Simulation summary

- Be3 N2 O6 Si3 (#146): DFT-HSE06 calculated band gap 6.76 eV
- Cu9 Ga4 Li2 Ni1 S16 (#111): DFT-r2SCAN largest atomic moment 0.77 μB, magnetisation 0.00 T, size of the spin polarisation at Fermi level 0.00 %, lead of parallel spins over the best other order -6 meV per magnetic atom